DFT results

r2SCAN+rVV10 gives the reaction Hf(OiPr)4 → Hf(OiPr)3* + OiPr* (Hf(OiPr)4 = tetraisopropoxohafnium) at a full inhibitor layer of acetic acid (bound by AcOH → C2H3O2* + ½ H2; 7.4 per nm²), less one molecule per cell, on clean tungsten (110) surface (1.48 nm² periodic slab model) (remark: the inhibitors move aside, over an unknown barrier) a Bader charge on the reacting W atom in the transition state of 0.05 e, a Bader charge on the reacting Hf atom in the transition state of 2.64 e and a Bader charge on the reacting O atom in the transition state of -1.18 e.